1. Mn(SO4)F (space group C2/c): r2SCAN+U (remark: has imaginary modes; may be too low, without LO-TO splitting) maximum phonon wavenumber 1204 1/cm
2. Al2 Ba3 N4 (space group No. 52): r²SCAN maximum phonon wavenumber 716 1/cm, zone-center wavenumber νLO of the highest longitudinal mode 716 1/cm, first moment of the normalized phonon density of states 314 1/cm, ΘD from the first moment of the phonon DOS 602 K, largest phonon DOS gap 0 1/cm, energy of zero-point lattice vibrations 58.4 meV per atom
3. Al1 La3 S7 Zn1 (space group No. 173): r²SCAN maximum phonon wavenumber 486 1/cm, zone-center wavenumber νLO of the highest longitudinal mode 486 1/cm, first moment of the normalized phonon density of states 202 1/cm, ΘD from the first moment of the phonon DOS 388 K, largest phonon DOS gap 63 1/cm, energy of zero-point lattice vibrations 37.6 meV per atom
4. MnH2CPO6 (space group No. 12): r2SCAN+U maximum phonon wavenumber 3280 1/cm, zone-center wavenumber νLO of the highest longitudinal mode 3280 1/cm, first moment of the normalized phonon density of states 729 1/cm, ΘD from the first moment of the phonon DOS 1398 K, largest phonon DOS gap 1364 1/cm, energy of zero-point lattice vibrations 135.5 meV per atom
5. Ca2RhZrO6 (space group P21/c): r²SCAN (remark: may be too low, without LO-TO splitting) maximum phonon wavenumber 763 1/cm
6. Co1 Cr4 Mg1 O8 (space group No. 216): r2SCAN+U maximum phonon wavenumber 703 1/cm, zone-center wavenumber νLO of the highest longitudinal mode 703 1/cm, first moment of the normalized phonon density of states 414 1/cm, ΘD from the first moment of the phonon DOS 793 K, largest phonon DOS gap 33 1/cm, energy of zero-point lattice vibrations 76.9 meV per atom
7. F6 Na2 U1 (space group No. 147): r2SCAN+U maximum phonon wavenumber 511 1/cm, zone-center wavenumber νLO of the highest longitudinal mode 510 1/cm, first moment of the normalized phonon density of states 231 1/cm, ΘD from the first moment of the phonon DOS 444 K, largest phonon DOS gap 29 1/cm, energy of zero-point lattice vibrations 43.1 meV per atom
8. Ga2CrS4 (space group P-1): r2SCAN+rVV10 (remark: may be too low, without LO-TO splitting) maximum phonon wavenumber 415 1/cm
9. Fe3 O8 V1 Zn2 (space group No. 12): r2SCAN+U maximum phonon wavenumber 666 1/cm, first moment of the normalized phonon density of states 352 1/cm, ΘD from the first moment of the phonon DOS 675 K, largest phonon DOS gap 0 1/cm, energy of zero-point lattice vibrations 65.4 meV per atom, specific heat at constant volume at 298 K 0.567 kJ/(kg K)
10. corundum-type In2O3 (space group No. 167): r²SCAN maximum phonon wavenumber 611 1/cm, first moment of the normalized phonon density of states 325 1/cm, ΘD from the first moment of the phonon DOS 623 K, largest phonon DOS gap 0 1/cm, energy of zero-point lattice vibrations 60.4 meV per atom, specific heat at constant volume at 298 K 0.358 kJ/(kg K)
11. Ir1 Mg3 O6 (space group No. 148): r²SCAN maximum phonon wavenumber 781 1/cm, first moment of the normalized phonon density of states 382 1/cm, ΘD from the first moment of the phonon DOS 732 K, largest phonon DOS gap 98 1/cm, energy of zero-point lattice vibrations 71.0 meV per atom, specific heat at constant volume at 298 K 0.516 kJ/(kg K)
12. Mo1 Nb2 O9 Sr3 (space group No. 164): r2SCAN+U (remark: has imaginary modes; may be too low, without LO-TO splitting) maximum phonon wavenumber 810 1/cm
13. F6 In1 Rh1 (space group No. 148): r²SCAN maximum phonon wavenumber 624 1/cm, zone-center wavenumber νLO of the highest longitudinal mode 624 1/cm, first moment of the normalized phonon density of states 298 1/cm, ΘD from the first moment of the phonon DOS 572 K, largest phonon DOS gap 103 1/cm, energy of zero-point lattice vibrations 55.4 meV per atom
14. Ge1 Zr2 (space group No. 189): r²SCAN maximum phonon wavenumber 300 1/cm, first moment of the normalized phonon density of states 169 1/cm, ΘD from the first moment of the phonon DOS 323 K, largest phonon DOS gap 22 1/cm, energy of zero-point lattice vibrations 31.4 meV per atom, specific heat at constant volume at 298 K 0.276 kJ/(kg K)
15. Al1 In1 Se4 Zn1 (space group No. 82): r2SCAN+rVV10 maximum phonon wavenumber 384 1/cm, zone-center wavenumber νLO of the highest longitudinal mode 384 1/cm, first moment of the normalized phonon density of states 169 1/cm, ΘD from the first moment of the phonon DOS 325 K, largest phonon DOS gap 74 1/cm, energy of zero-point lattice vibrations 31.5 meV per atom
16. MgCd3Se4 (space group P-43m): r2SCAN+rVV10 maximum phonon wavenumber 300 1/cm, zone-center wavenumber νLO of the highest longitudinal mode 299 1/cm, first moment of the normalized phonon density of states 141 1/cm, ΘD from the first moment of the phonon DOS 271 K, largest phonon DOS gap 76 1/cm, energy of zero-point lattice vibrations 26.2 meV per atom